RuPt4NiSi4 (Pm) / hybrid DFT (HSE06) / calculated electronic band gap 0.0 eV
CsRhSe₂ (P-3m1) / vdW-DF2 / CBM effective mass 0.43 mₑ
Pd₅Sn (Cmmm), neutral Pd monovacancy (V_Pd) (site 1 of 3), 36-atom cell / HISS / density of electronic states g(E) within roughly 0.4 eV on either side of the Fermi level 0.341 states/eV per atom
KBiSeTe (R3m), (11-20)-oriented surface, 6.6 Å film / DFT-PBEsol / calculated electronic band gap 0.9 eV
Zr3Pd4Sb2As2 (I-42m) / hybrid DFT (HSE06) / average volume per atom 21 Å³/atom
V₅Al₃ (I-4m2) / PET-OMAD-S (machine-learned potential) / C11 153.6 GPa / C12 165.3 GPa / C13 147.9 GPa / C33 190.5 GPa / C44 86.76 GPa
AgH₃NBr (P2₁/m), (010)-oriented surface, 11.8 Å film / hybrid DFT (HSE06) / surface energy per unit area 0.1 J/m2
copper germanium telluride (Fdd2), neutral Ge monovacancy (V_Ge), 24-atom cell / hybrid DFT (HSE06) / density of electronic states g(E) within roughly 0.4 eV on either side of the Fermi level 0.366 states/eV per atom
Nb2WSiGe (Pmc21) / HISS+SOC / density of electronic states g(E) within roughly 0.4 eV on either side of the Fermi level 0.423 states/eV per atom / mixing energy relative to Nb₂WSi₂ and Nb₂WGe₂ in the P4/mbm structure -0.098 meV per atom
Fe₄B₃ (C2/c) / DFT (LDA) / density of electronic states g(E) within roughly 0.4 eV on either side of the Fermi level 0.635 states/eV per atom / spin polarisation in the vicinity of the Fermi level -32.96 % / largest local spin magnetic moment μ_spin 1.859 μ_B
Nb2AlC MAX phase (P63/mmc) / HSE12s / density of electronic states g(E) within roughly 0.4 eV on either side of the Fermi level 0.309 states/eV per atom
Sc₃PTe (P2₁/m), (010)-oriented surface, 3.9 Å film / DFT (r2SCAN) / average nearest-neighbor distance 2.709 angstrom / slab thickness d between the centres of the outermost atoms 3.357 angstrom / separation of the closest pair of atoms 2.529 angstrom